Relaxed structures from a DFT study of interstitial Cu at the threading screw (c-type) dislocation in ZnO (P63mc)

They can include metastable forms and reference structures, such as a clean host or a free molecule. Learned potentials proposed many of the starting structures, and made any amorphous part.

The defect in the dipole's cell (CuO336Zn336, charge +2, net moment 1 μB), relaxed in r2SCAN:
673
Lattice="17.7143 -19.567 2.6031 20.9673 19.567 -2.603 0 0 10.4225" pbc="T T T"
O 27.647 12.121 -1.503
O 18.045 12.11 -1.406
O 16.452 14.889 -1.406
O 21.229 12.134 -1.279
O 24.441 12.14 -1.311
O 19.615 14.969 -1.182
Zn 14.75 10.237 -1.061
O 22.838 14.957 -1.13
Zn 16.385 7.479 -0.856
Zn 27.699 10.251 -0.914
Zn 16.381 12.988 -0.865
O 21.223 17.771 -0.883
Zn 17.999 10.237 -0.798
Zn 19.596 7.443 -0.663
Zn 26.053 7.486 -0.748
Zn 21.217 10.256 -0.681
Zn 24.451 10.268 -0.717
Zn 26.089 13.048 -0.721
Zn 19.606 13.061 -0.663
Zn 17.972 4.654 -0.573
Zn 22.828 7.464 -0.624
Zn 22.841 13.055 -0.613
Zn 17.975 15.863 -0.579
Zn 21.202 4.667 -0.451
Zn 24.435 4.682 -0.473
Zn 21.226 15.845 -0.437
Zn 19.588 1.884 -0.212
Zn 22.795 1.892 -0.164
Zn 25.998 1.9 -0.236
O 5.136 4.658 -0.14
Zn 21.169 -0.902 0.131
Zn 1.903 0.902 0.055
Zn 5.129 0.891 0.062
Zn 37.36 0.892 0.095
O 8.308 4.777 0.064
Zn 14.584 -0.89 0.177
Zn 24.392 -0.894 0.223
Zn 8.319 0.846 0.164
Zn 34.1 0.889 0.171
O 9.77 2.13 0.15
O 34.008 4.61 0.182
O 29.071 -2.044 0.427
O 9.992 7.459 0.413
Zn 16.333 -3.667 0.514
Zn 27.567 -0.826 0.479
Zn 6.734 3.664 0.472
Zn 26.022 -3.675 0.644
O 11.648 4.647 0.591
O 11.591 10.257 0.58
Zn 11.536 1.534 0.735
O 30.799 4.578 0.727
O 30.934 -4.631 0.763
Zn 13.122 -3.592 0.843
Zn 8.28 6.574 0.844
O 13.212 7.464 0.783
Zn 32.496 3.575 0.91
Zn 9.829 3.922 0.907
O 29.246 7.418 0.936
O 14.807 10.264 0.918
Zn 27.599 -6.569 0.994
Cu 30.868 -1.633 0.966
O 8.275 -4.62 1.067
Zn 29.142 -3.883 1.144
O 13.442 1.993 1.066
O 14.829 4.693 1.134
O 16.422 7.464 1.121
O 27.634 10.23 1.064
O 16.409 13.072 1.108
Zn 11.562 -6.499 1.227
O 32.745 -1.932 1.204
O 9.953 -1.722 1.177
Zn 11.536 6.52 1.211
O 26.022 7.437 1.228
O 18.02 10.266 1.178
O 27.637 4.606 1.259
Zn 30.928 6.477 1.349
O 19.607 7.434 1.314
O 21.215 10.272 1.297
O 24.423 10.272 1.261
O 19.613 13.104 1.315
O 26.038 13.086 1.26
Zn 9.953 -9.318 1.375
Zn 30.854 -6.539 1.36
O 5.098 -4.616 1.379
O 17.984 4.608 1.406
O 22.817 7.446 1.355
Zn 13.134 9.326 1.39
O 22.821 13.09 1.364
O 17.997 15.93 1.401
Zn 9.969 -3.696 1.486
O 6.713 -1.814 1.55
O 29.211 1.748 1.544
O 21.202 4.62 1.528
O 24.428 4.624 1.507
Zn 29.305 9.307 1.54
O 21.216 15.9 1.54
Zn 8.349 -6.51 1.598
O 35.7 -1.749 1.641
Zn 13.14 3.82 1.647
Zn 14.741 12.115 1.556
Zn 32.489 -3.835 1.725
O 3.498 -1.808 1.704
O 16.339 1.765 1.666
Zn 14.748 6.579 1.653
Zn 16.365 9.337 1.703
Zn 27.664 12.08 1.737
O 19.569 1.808 1.769
O 22.796 1.82 1.817
O 25.995 1.827 1.756
Zn 29.34 3.801 1.802
Zn 27.682 6.543 1.76
Zn 26.056 9.326 1.812
Zn 17.99 12.117 1.826
Zn 16.373 14.899 1.809
Zn 17.963 6.514 1.907
Zn 19.596 9.316 1.89
Zn 22.825 9.334 1.932
Zn 24.448 12.132 1.922
Zn 6.758 -3.741 1.979
O 1.886 0.983 2.035
O 5.145 0.983 2.048
Zn 16.322 3.717 1.996
Zn 21.201 6.529 2.027
Zn 24.437 6.542 1.993
Zn 21.209 12.129 1.953
Zn 19.585 14.93 2.049
Zn 3.508 -3.731 2.143
O 17.915 -0.996 2.091
O 21.188 -0.976 2.114
O 37.296 1 2.069
Zn 22.832 14.917 2.102
O 14.554 -1.054 2.209
O 24.453 -0.97 2.211
Zn 8.266 -0.929 2.248
Zn 11.066 -0.656 2.233
O 8.362 1.008 2.163
O 33.92 1.107 2.183
Zn 19.564 3.735 2.198
Zn 22.808 3.748 2.245
Zn 26.063 3.773 2.153
Zn 34.054 -0.893 2.294
Zn 14.611 0.955 2.283
O 19.599 -14.905 2.399
O 19.568 -3.754 2.378
O 22.822 -3.745 2.433
Zn 5.129 -0.957 2.407
Zn 1.891 -0.947 2.449
Zn 37.329 -0.941 2.447
Zn 21.216 17.696 2.352
O 16.332 -14.903 2.478
O 16.314 -3.76 2.492
O 27.688 -0.974 2.484
Zn 30.29 0.497 2.455
Zn 17.934 0.942 2.465
Zn 21.163 0.951 2.53
O 6.757 3.756 2.462
O 17.967 -12.128 2.599
O 21.216 -12.114 2.577
O 19.587 -9.324 2.624
O 17.959 -6.535 2.601
O 21.201 -6.525 2.564
O 26.068 -3.741 2.633
Zn 24.373 0.965 2.577
Zn 27.464 0.951 2.585
O 24.43 -12.075 2.707
O 16.345 -9.349 2.734
O 22.821 -9.302 2.671
O 24.451 -6.525 2.691
O 11.545 1.106 2.673
O 14.708 -12.135 2.79
O 14.717 -6.585 2.798
O 13.073 -3.81 2.829
Zn 16.278 -1.814 2.847
Zn 19.543 -1.835 2.817
Zn 3.519 1.832 2.765
Zn 35.697 1.849 2.832
O 8.347 6.566 2.82
O 26.071 -9.328 2.872
Zn 22.786 -1.831 2.877
O 30.864 -1.245 2.884
Zn 6.73 1.825 2.883
O 9.953 3.846 2.859
O 32.429 3.785 2.896
Zn 17.99 -15.868 2.966
Zn 21.22 -15.883 2.956
O 13.093 -9.338 2.998
O 27.672 -6.55 2.972
Zn 14.769 -15.875 3.128
O 11.463 -12.145 3.116
Zn 17.959 -4.629 3.119
Zn 21.178 -4.629 3.085
O 29.253 -3.818 3.115
Zn 25.996 -1.835 3.075
Zn 5.11 4.634 3.081
Zn 19.604 -13.078 3.152
Zn 22.815 -13.083 3.208
Zn 19.587 -7.446 3.224
O 11.486 -6.522 3.206
Zn 24.395 -4.634 3.209
Zn 9.824 1.914 3.189
O 11.597 6.493 3.193
Zn 16.381 -13.077 3.256
Zn 17.994 -10.273 3.279
Zn 21.202 -10.262 3.252
Zn 16.386 -7.468 3.334
Zn 22.795 -7.433 3.272
O 30.916 -6.511 3.34
Zn 14.767 -4.685 3.304
O 30.848 6.489 3.332
Zn 24.396 -10.236 3.385
O 9.881 -9.331 3.352
Zn 13.19 -1.947 3.393
Zn 8.257 4.677 3.372
Zn 34.149 4.676 3.354
O 13.197 9.289 3.369
Zn 13.15 -13.09 3.506
Zn 14.767 -10.268 3.462
Zn 25.996 -7.467 3.475
Zn 27.54 -4.692 3.549
O 9.764 -3.849 3.454
Zn 29.139 -1.93 3.497
Zn 32.573 1.932 3.455
O 29.245 9.299 3.52
O 14.809 12.099 3.534
Zn 27.634 -10.25 3.65
Zn 13.162 -7.463 3.628
O 8.249 -6.559 3.577
O 13.137 3.575 3.615
O 14.784 6.452 3.627
Zn 9.921 7.438 3.632
O 32.509 -3.685 3.689
O 29.133 3.84 3.73
O 27.605 6.551 3.734
O 16.408 9.28 3.68
O 27.629 12.101 3.714
Zn 11.553 -10.277 3.783
Zn 29.233 -7.451 3.789
Zn 11.541 -4.632 3.797
Zn 11.474 4.635 3.845
O 26.019 9.326 3.788
Zn 11.528 10.237 3.815
O 18.037 12.095 3.801
O 16.457 14.895 3.781
O 11.345 -1.387 3.948
O 18 6.458 3.885
O 19.625 9.282 3.866
O 22.826 9.307 3.91
O 21.228 12.127 3.932
O 24.437 12.145 3.9
Zn 9.948 -7.464 3.995
Zn 30.816 -4.676 3.993
O 6.68 -3.651 3.968
O 16.369 3.639 3.973
Zn 30.936 4.637 3.95
O 21.217 6.478 4.004
O 24.42 6.484 3.971
Zn 13.117 7.429 4.033
O 19.619 14.949 4.031
O 3.466 -3.674 4.122
O 30.737 1.35 4.071
O 26.025 3.666 4.139
O 22.842 14.956 4.081
O 8.187 -0.794 4.228
O 19.589 3.673 4.175
O 22.811 3.677 4.223
Zn 29.314 7.45 4.152
Zn 14.745 10.222 4.152
Zn 9.557 -2.152 4.322
Zn 32.366 -1.85 4.338
O 34.041 -0.798 4.288
O 14.601 0.835 4.28
Zn 12.749 1.719 4.342
Zn 14.679 4.6 4.325
Zn 27.688 10.233 4.305
Zn 16.376 12.998 4.324
O 21.224 17.758 4.332
Zn 8.272 -4.769 4.35
O 1.86 -0.886 4.427
O 5.068 -0.877 4.386
O 37.303 -0.877 4.423
O 17.93 0.886 4.441
Zn 16.343 7.421 4.351
Zn 17.981 10.219 4.407
O 27.543 0.849 4.545
O 21.182 0.894 4.508
Zn 27.594 4.79 4.537
Zn 19.576 7.433 4.544
Zn 26.031 7.497 4.467
Zn 21.207 10.249 4.53
Zn 24.439 10.274 4.495
Zn 19.599 13.042 4.547
Zn 26.084 13.057 4.491
Zn 5.105 -4.653 4.605
O 24.406 0.891 4.554
Zn 28.958 2.146 4.601
Zn 17.926 4.634 4.641
Zn 22.813 7.462 4.59
Zn 22.836 13.055 4.599
Zn 17.977 15.824 4.649
O 3.557 1.884 4.745
Zn 24.415 4.676 4.735
O 16.346 -1.879 4.835
O 19.593 -1.874 4.798
Zn 35.655 -1.862 4.847
Zn 16.225 1.85 4.794
O 35.783 1.927 4.805
Zn 21.18 4.66 4.759
Zn 21.226 15.835 4.773
O 17.968 -15.798 4.944
O 21.222 -15.812 4.936
Zn 3.481 -1.878 4.944
Zn 6.685 -1.872 4.873
O 22.858 -1.871 4.858
O 6.846 1.865 4.866
Zn 19.532 1.876 4.991
O 14.716 -15.78 5.1
O 19.601 -13.029 5.13
O 17.962 -4.649 5.097
O 21.217 -4.645 5.065
O 26.148 -1.864 5.06
O 10.18 1.88 5.121
Zn 22.771 1.89 5.056
Zn 25.968 1.924 5.083
O 5.173 4.65 5.064
O 16.35 -13.024 5.232
O 22.838 -13.026 5.188
O 21.218 -10.231 5.23
O 19.595 -7.44 5.201
O 22.84 -7.427 5.25
O 24.479 -4.641 5.191
O 17.986 -10.251 5.256
O 16.377 -7.485 5.31
O 14.785 -4.777 5.282
Zn 17.966 -0.892 5.314
Zn 21.202 -0.899 5.343
Zn 1.935 0.906 5.261
Zn 5.181 0.893 5.276
Zn 37.402 0.908 5.277
O 8.424 4.651 5.341
O 34.176 4.822 5.33
Zn 17.992 -17.72 5.37
O 14.728 -10.232 5.439
O 24.449 -10.221 5.361
O 13.321 -2.132 5.368
Zn 24.448 -0.889 5.434
Zn 14.77 -0.847 5.39
Zn 8.52 0.883 5.366
Zn 34.256 0.878 5.377
O 32.797 2.202 5.425
O 13.106 -12.999 5.478
O 26.077 -7.447 5.452
O 27.708 -4.65 5.522
O 29.485 -1.816 5.527
Zn 19.609 -14.933 5.632
O 27.693 -10.251 5.628
O 13.095 -7.463 5.61
Zn 19.586 -3.678 5.612
Zn 27.721 -0.858 5.637
O 10.008 7.449 5.611
Zn 16.389 -14.927 5.73
Zn 16.355 -3.665 5.704
Zn 22.815 -3.684 5.663
Zn 6.759 3.661 5.704
Zn 18.004 -12.128 5.835
Zn 21.211 -12.115 5.81
O 11.49 -10.265 5.763
O 29.312 -7.461 5.768
Zn 17.988 -6.481 5.827
Zn 21.201 -6.48 5.8
O 11.441 -4.65 5.794
O 11.641 4.644 5.816
O 11.594 10.25 5.793
Zn 19.601 -9.298 5.857
Zn 22.806 -9.288 5.91
Zn 24.423 -6.484 5.927
Zn 26.029 -3.674 5.892
Zn 11.549 -1.546 5.942
O 30.802 4.669 5.942
Zn 14.787 -12.109 6.006
Zn 24.399 -12.099 5.956
Zn 16.401 -9.332 5.967
O 9.874 -7.468 5.978
O 30.929 -4.673 5.967
Zn 31.051 1.557 6.002
Zn 8.338 6.488 6.038
O 13.201 7.442 6.008
Zn 26.028 -9.315 6.107
Zn 14.807 -6.579 6.05
Zn 13.259 -3.925 6.121
Zn 9.97 3.579 6.05
O 29.232 7.472 6.136
O 14.804 10.245 6.129
Zn 13.164 -9.326 6.228
Zn 27.637 -6.521 6.199
Zn 32.644 4.031 6.151
O 8.255 -4.698 6.324
Zn 29.246 -3.705 6.273
O 9.644 -1.998 6.266
O 14.809 4.609 6.297
O 16.405 7.433 6.326
O 27.641 10.284 6.284
O 16.443 12.998 6.301
Zn 11.566 -12.127 6.357
Zn 11.55 -6.524 6.408
O 32.508 -1.878 6.397
O 13.132 1.711 6.409
Zn 11.522 6.49 6.449
O 26.012 7.477 6.444
O 18.025 10.229 6.383
O 27.609 4.692 6.512
O 19.612 7.424 6.523
O 21.22 10.268 6.509
O 24.423 10.289 6.473
O 19.622 13.092 6.527
O 26.051 13.107 6.47
Zn 9.953 -9.329 6.581
Zn 30.845 -6.548 6.596
O 5.098 -4.607 6.585
O 29.176 1.955 6.567
O 17.986 4.611 6.623
Zn 30.911 6.561 6.565
O 22.821 7.446 6.568
Zn 13.133 9.307 6.601
O 22.83 13.095 6.576
O 18.015 15.918 6.638
Zn 30.806 -1.06 6.743
Zn 13.114 3.686 6.712
O 21.214 4.615 6.739
O 24.437 4.619 6.715
Zn 8.336 -6.582 6.846
Zn 9.942 -3.827 6.845
Zn 32.477 -3.813 6.824
O 6.741 -1.769 6.846
O 35.684 -1.812 6.832
O 16.373 1.809 6.79
Zn 14.736 6.502 6.825
Zn 29.307 9.353 6.753
Zn 14.747 12.098 6.756
O 21.235 15.899 6.752
O 3.505 -1.805 6.925
Zn 16.361 9.308 6.904
O 19.588 1.811 6.972
O 22.834 1.813 7.034
Zn 29.301 3.85 6.984
Zn 27.678 6.612 6.986
Zn 26.064 9.366 7.026
Zn 18.02 12.069 7.04
Zn 16.453 14.782 7.041
O 26.096 1.797 7.052
Zn 17.963 6.518 7.115
Zn 19.608 9.302 7.101
Zn 22.834 9.335 7.143
Zn 24.465 12.148 7.133
Zn 6.758 -3.719 7.179
O 1.941 0.978 7.242
Zn 16.323 3.737 7.218
Zn 21.208 6.524 7.237
Zn 24.444 6.54 7.199
Zn 21.225 12.125 7.164
O 18.028 -17.667 7.347
O 17.954 -0.984 7.301
O 21.221 -0.975 7.324
O 5.192 0.994 7.259
O 34.33 0.95 7.344
O 37.416 0.979 7.258
Zn 19.616 14.916 7.261
Zn 22.857 14.922 7.313
Zn 3.51 -3.729 7.36
O 14.728 -1.018 7.391
O 24.495 -0.978 7.414
Zn 34.018 -0.978 7.45
O 8.548 1.05 7.398
Zn 19.572 3.736 7.402
Zn 26.072 3.76 7.365
Zn 8.463 -0.957 7.471
Zn 12.025 0.631 7.455
Zn 14.819 0.92 7.479
Zn 22.819 3.743 7.458
O 19.626 -14.904 7.611
O 19.593 -3.746 7.591
O 22.846 -3.745 7.642
Zn 37.306 -0.957 7.624
Zn 5.137 -0.944 7.633
O 31.385 0.579 7.613
Zn 21.253 17.698 7.556
O 16.373 -14.892 7.708
O 16.337 -3.756 7.694
O 27.84 -0.987 7.654
Zn 1.889 -0.949 7.659
Zn 17.952 0.956 7.661
Zn 21.188 0.954 7.735
Zn 27.801 1.01 7.687
O 6.777 3.756 7.682
O 17.994 -12.118 7.812
O 21.24 -12.118 7.789
O 19.605 -9.323 7.836
O 17.978 -6.529 7.807
O 21.219 -6.527 7.777
Zn 24.437 0.958 7.775
O 24.476 -12.118 7.931
O 16.375 -9.321 7.944
O 22.844 -9.314 7.886
O 24.464 -6.517 7.905
O 26.098 -3.721 7.867
O 11.54 -1.131 7.888
O 14.771 -12.055 7.984
O 14.743 -6.567 8.026
Zn 19.578 -1.826 8.033
Zn 3.566 1.839 7.974
Zn 6.821 1.809 8.031
O 10.018 3.797 8.038
O 8.364 6.574 8.012
O 26.082 -9.329 8.083
O 13.137 -3.854 8.072
Zn 16.361 -1.826 8.121
Zn 22.824 -1.828 8.084
Zn 35.9 1.837 8.114
Zn 32.898 1.958 8.094
O 32.479 3.822 8.116
Zn 18.018 -15.872 8.182
Zn 21.247 -15.882 8.166
O 13.105 -9.313 8.208
O 27.692 -6.544 8.174
Zn 26.082 -1.788 8.245
Zn 14.787 -15.871 8.323
O 11.482 -12.103 8.343
Zn 17.986 -4.627 8.32
Zn 21.202 -4.628 8.296
O 29.327 -3.751 8.258
Zn 5.131 4.627 8.304
Zn 19.623 -13.077 8.364
Zn 22.836 -13.092 8.423
Zn 19.603 -7.445 8.434
O 11.487 -6.497 8.391
Zn 24.423 -4.623 8.429
Zn 13.265 -1.924 8.416
O 11.597 6.509 8.429
Zn 16.399 -13.06 8.457
Zn 18.01 -10.267 8.494
Zn 21.217 -10.265 8.464
Zn 22.814 -7.439 8.481
Zn 8.322 4.672 8.508
O 30.839 6.46 8.546
Zn 24.421 -10.266 8.591
O 9.883 -9.29 8.562
Zn 16.414 -7.453 8.562
O 30.913 -6.513 8.575
Zn 14.833 -4.681 8.589
Zn 9.906 1.935 8.6
Zn 34.208 4.676 8.637
O 13.201 9.311 8.58
Zn 13.223 -12.945 8.745
Zn 14.794 -10.21 8.682
Zn 26.014 -7.462 8.677
Zn 27.615 -4.671 8.706
O 13.321 3.835 8.681
O 29.251 9.294 8.732
O 14.817 12.113 8.737
Zn 13.165 -7.436 8.829
O 8.298 -6.459 8.821
O 32.615 -3.857 8.807
O 9.945 -3.588 8.813
O 14.836 6.545 8.805
Zn 27.637 -10.267 8.86
Zn 29.131 -1.926 8.864
Zn 9.919 7.442 8.854
O 16.424 9.321 8.883
Zn 11.557 -10.23 8.996
Zn 29.233 -7.46 9.009
Zn 11.611 -4.639 9.049
O 29.214 3.657 8.987
Zn 11.544 4.62 9.017
O 27.636 6.522 8.962
O 26.035 9.32 9.001
Zn 11.526 10.24 9.025
O 18.016 6.475 9.097
O 19.634 9.29 9.08
O 22.833 9.309 9.121
Zn 9.967 -7.429 9.229
Zn 30.847 -4.657 9.191
O 6.715 -3.643 9.157
O 11.745 1.363 9.168
O 16.406 3.645 9.207
Zn 30.971 4.611 9.168
O 21.229 6.482 9.214
O 24.434 6.487 9.177
Zn 13.135 7.447 9.224
O 3.493 -3.671 9.338
O 26.042 3.677 9.347
O 31.015 -1.381 9.415
O 19.617 3.675 9.381
O 22.83 3.682 9.436
Zn 29.33 7.453 9.382
Zn 6.737 -7.419 9.547
Zn 8.399 -4.606 9.518
Zn 10.314 -1.727 9.533
O 8.476 -0.836 9.47
O 34.161 -0.8 9.467
O 14.905 0.784 9.459
Zn 13.529 2.137 9.546
O 1.9 -0.887 9.639
O 5.153 -0.886 9.609
O 37.355 -0.865 9.611
Zn 31.355 0.427 9.555
O 18.016 0.874 9.639
Zn 14.808 4.758 9.583
Zn 32.851 -2.19 9.667
O 21.212 0.888 9.713
O 27.652 0.852 9.722
Zn 27.653 4.744 9.709
Zn 5.15 -4.63 9.819
O 24.414 0.878 9.754
Zn 6.85 -1.851 9.976
O 19.555 -1.876 10.013
O 3.515 1.884 9.954
O 6.752 1.881 10.019
O 21.24 -15.806 10.146
Zn 3.539 -1.87 10.144
O 16.261 -1.868 10.105
O 22.815 -1.879 10.065
Zn 35.745 -1.854 10.077
Zn 16.395 1.869 10.117
O 35.687 1.89 10.091
Zn 28.985 2.152 10.094
O 17.99 -15.803 10.163
O 26.065 -1.858 10.232
O 32.385 1.843 10.176
O 14.73 -15.808 10.318
O 19.599 -13.022 10.342
O 17.929 -4.646 10.302
O 21.194 -4.648 10.275
O 12.933 -1.889 10.347
O 16.349 -13.017 10.438
O 22.838 -13.033 10.401
O 21.209 -10.231 10.441
O 19.574 -7.436 10.413
O 24.454 -4.646 10.408
O 17.967 -10.235 10.471
O 16.333 -7.443 10.537
O 22.824 -7.431 10.459
Zn 17.919 -0.895 10.53
Zn 18.067 -17.725 10.592
O 24.438 -10.232 10.565
O 14.673 -4.659 10.558
O 13.12 -13.014 10.721
O 14.721 -10.228 10.659
O 26.047 -7.476 10.654
O 27.645 -4.733 10.684
Zn 19.628 -14.925 10.842
O 27.692 -10.248 10.84
O 13.077 -7.456 10.808
Zn 19.563 -3.683 10.821
Zn 16.407 -14.919 10.919
Zn 22.794 -3.689 10.875
Zn 18.002 -12.116 11.043
Zn 21.215 -12.115 11.021
O 11.484 -10.267 10.974
O 29.306 -7.454 10.99
Zn 17.972 -6.475 11.047
Zn 21.188 -6.484 11.009
O 11.449 -4.653 11.02
Zn 19.594 -9.296 11.068
Zn 22.802 -9.292 11.115
Zn 24.411 -6.49 11.133
Zn 14.801 -12.097 11.238
Zn 24.41 -12.113 11.153
Zn 16.385 -9.299 11.182
O 9.883 -7.455 11.204
Zn 14.748 -6.498 11.247
Zn 26.014 -9.336 11.316
Zn 13.156 -9.311 11.442
Zn 11.558 -12.13 11.561
O 17.981 -17.675 12.573
